AgCuHgSnS$_{4}$ [#82], In-for-Sn substitution, 1 in 4 / PBEsol / theoretical electronic gap between occupied and empty levels: 0.000 eV
Sc$_{3}$Rh$_{2}$PdGa$_{3}$ [#157], neutral Sc antisite on the Ga site, 27-atom cell / PBEsol / D(E) averaged from about 0.4 eV below to about 0.4 eV above E$_{F}$: 0.647 states/eV per atom
MnFe2 [Fmmm] / r2SCAN / D(E) averaged from about 0.2 eV below to about 0.2 eV above E$_{F}$: 0.787 states/eV per atom / mean Fermi speed: 3.603 10⁵ m/s / degree of spin polarisation around E$_{F}$: 48.82 % / maximum spin magnetic moment on a single atom: 2.412 Bohr magnetons
CaFe$_{4}$Al$_{8}$ [#12], neutral vacancy on the Al sublattice (14-fold site), 26-atom cell / PBEsol+DMFT / largest long-lived d-shell local moment in the paramagnetic state: 1.180 Bohr magnetons / maximum instantaneous local moment of a d shell: 1.995 Bohr magnetons